First-principles data

ωB97X-D3(BJ) gives gaseous V(NH2)⁻ (quartet, anion of: amidovanadium) a V-N distance of 1.931 Å.